Computed values

compound & space group & measured & functional & result \\
\hline
MoO3·H2O & P1 & H2MoO4 (phase not stated): density = 3.112 g/cm³ & r2SCAN+rVV10 & ρ 3.53 g/cm^3; atomization energy per atom 4.79 eV per atom \\
CaZnGe & P63/mmc & - & r2SCAN & ρ 4.56 g/cm^3; formation energy with respect to competing phases -71 meV/atom; atomization energy per atom 3.10 eV per atom; DOS at the Fermi level 0.10 per eV per atom \\
Sr2AgO3 & Immm & - & r2SCAN+rVV10 & ρ 5.94 g/cm^3; formation energy with respect to competing phases -10 meV/atom; atomization energy per atom 4.77 eV per atom; DOS at the Fermi level 0.10 per eV per atom \\
antiperovskite Ti3AlN & - & - & r2SCAN & ρ 4.41 g/cm^3; atomization energy per atom 5.52 eV per atom; DOS at the Fermi level 0.776 per eV per atom \\
KCu3S3 & P-62m & - & r2SCAN & ρ 2.78 g/cm^3; formation energy with respect to competing phases 124 meV/atom; atomization energy per atom 3.52 eV per atom; DOS at the Fermi level 0.50 per eV per atom \\
Tc2Pd4N & P3m1 & - & r2SCAN & ρ 11.33 g/cm^3; formation energy with respect to competing phases 77 meV/atom; atomization energy per atom 4.83 eV per atom; DOS at the Fermi level 1.08 per eV per atom \\
Ir5PtBe4 & P4/mmm & - & r2SCAN & ρ 17.13 g/cm^3; formation energy with respect to competing phases 11 meV/atom; atomization energy per atom 6.17 eV per atom; DOS at the Fermi level 0.33 per eV per atom \\
T2-MgAl2C2 & P-3m1 & - & r2SCAN & ρ 2.98 g/cm^3; formation energy with respect to competing phases -35 meV/atom; atomization energy per atom 5.01 eV per atom \\